ZrTi2GeO8 (Pmmm) by DFT (r2SCAN) (remark: doubtful: the cell and its end members may not have kept one structure) -> ΔE_mix vs. Pmmm Zr3GeO8 and Pmmm Ti3GeO8 41.08 meV atom⁻¹